Computed values

DFT (LDA) run on Bi₂Sb₆Se₅STe₆ in Pm finished: E_mix (ref. BiSb₃Se₃Te₃ and BiSb₃S₃Te₃, both R3m) = 3.218 meV atom⁻¹